r2SCAN+rVV10 gives the band of the umbrella of CH3 bonded to C (3 modes per cell) at the reacting site after the step O-HfCl3* + tBuOH → O-HfCl2(OtBu)* + HCl (earlier: HfCl4 binds at O-H and loses Cl as HCl) on α-cristobalite SiO2(101) surface with 4.9 single silanol groups per nm² (simulation cell of 1.6 nm²) (remark: such values missed their lab check in r2SCAN+rVV10; the product may have lower forms) an intensity-weighted mean harmonic frequency of 1389 1/cm.